DFT results

Calculations on the YCu₂Zn(100) surface [Pnma, no. 62] (10.2 Å film) with MVS yield an electronic DOS in a window of about ±0.2 eV centered on the Fermi energy of 0.416 states/eV per atom.
Calculations on a (001)-oriented film of TaPt₂ (about 8 Å thick ({11-20} on the underlying hexagonal axes)) with WC yield an electronic DOS in a window of about ±0.2 eV centered on the Fermi energy of 0.508 states/eV per atom.
With DFT (LDA), we obtain for a two-dimensional structure of HfSbS₄ [C2/m, no. 12] (1 layer) an electronic DOS in a window of about ±0.2 eV centered on the Fermi energy of 0.321 states/eV per atom.
With DFT-HSE06, we obtain for the (10-10) surface of Mg3RhPt2In3 [P-62m] (20.0 Å film) an electronic DOS in a window of about ±0.2 eV centered on the Fermi energy of 0.369 states/eV per atom.
Calculations on the (11-20) surface of Mg2NiSi [P63/mmc] (8.2 Å film) with DFT (LDA) yield an electronic DOS in a window of about ±0.2 eV centered on the Fermi energy of 0.265 states/eV per atom.
Calculations on the Hf₅C₄N(001) surface [I4/m, no. 87] (6.9 Å film) with DFT-HSE06 yield an electronic DOS in a window of about ±0.2 eV centered on the Fermi energy of 0.124 states/eV per atom.
With DFT-r2SCAN, we obtain for the SrCa₂Zn₂(100) surface [I4/mmm, no. 139] (9.8 Å film) an electronic DOS in a window of about ±0.2 eV centered on the Fermi energy of 0.839 states/eV per atom.
With optB88-vdW, we obtain for MgHfBi [P4/nmm, no. 129] an electronic DOS in a window of about ±0.2 eV centered on the Fermi energy of 0.325 states/eV per atom.
With r2SCAN+D3(BJ)-ATM, we obtain for the Zr₂Zn₃(100) surface [P4/mbm, no. 127] (9.7 Å film) an electronic DOS in a window of about ±0.2 eV centered on the Fermi energy of 0.603 states/eV per atom.
Calculations on the Zr₈N₂O₃(110) surface [C2/m, no. 12] (5.5 Å film) with vdW-DF-cx yield an electronic DOS in a window of about ±0.2 eV centered on the Fermi energy of 0.884 states/eV per atom.
With DFT-r2SCAN, we obtain for the (110) surface of HfZrRuCo [F-43m] (6.7 Å film) an electronic DOS in a window of about ±0.2 eV centered on the Fermi energy of 0.686 states/eV per atom, a spin polarisation near the Fermi level of -5.02 % and a largest local spin magnetic moment μ_spin of 1.479 μB.
With r2SCAN+SOC, we obtain for the In₄GeS₃(100) surface [Pmmn, no. 59] (13.9 Å film) an electronic DOS in a window of about ±0.2 eV centered on the Fermi energy of 0.238 states/eV per atom.
With DFT-r2SCAN, we obtain for a two-dimensional structure of NbTe₂ [P6̄m2, no. 187] (1 layer) an electronic DOS in a window of about ±0.2 eV centered on the Fermi energy of 0.976 states/eV per atom.
Calculations on the TiPt₄(001) surface [Imma, no. 74] (14.0 Å film) with DFT-r2SCAN yield an electronic DOS in a window of about ±0.2 eV centered on the Fermi energy of 0.809 states/eV per atom.
Calculations on the Zn₄Al(101̄1) surface [R3̄m, no. 166] (9.6 Å film) with DFT-r2SCAN (remark: doubtful) yield an electronic DOS in a window of about ±0.2 eV centered on the Fermi energy of 0.294 states/eV per atom.
With DFT-r2SCAN, we obtain for the MnPd₁₀(001) surface [C2/m, no. 12] (11.8 Å film) an electronic DOS in a window of about ±0.2 eV centered on the Fermi energy of 1.096 states/eV per atom, a spin polarisation near the Fermi level of -39.43 % and a largest local spin magnetic moment μ_spin of 4.223 μB.